Within HSE06 hybrid DFT, Ti3Mo3Ge2Si [P-62m] is found to have a bulk modulus of 193 GPa. Within PBEsol+D3, chalcopyrite MgSnAs2 [I-42d] is found to have a calculated smallest direct gap of 0.429 eV. Sc6Au4AlIn [I4/mmm] was studied in LDA (VWN), where its density of states within about 0.4 eV of the Fermi level equals 0.799 states/eV per atom. Within HISS, V4ReMo3 [Fmmm] is found to have a calculated band gap of 0.00 eV. Within rVV10, PbSiTe3 [P-31m] is found to have a volume of 33.5 Å³/atom. Within rVV10, Hg3As2Br2 [P-1] (remark: doubtful) is found to have an electron effective mass of 0.28 m_e. CdSiF6 [R-3] was studied in HSE06+BSE, where its binding energy of the lowest direct exciton equals 1.606 eV and its refractive index at 589 nm with excitons equals 1.495. Within mTASK, MoAgNi2 [Pmm2] (using the MoRuNi2 cell parameters) is found to have a density of states within about 0.2 eV of the Fermi level of 1.065 states/eV per atom and a mean Fermi velocity of 2.495 10⁵ m/s.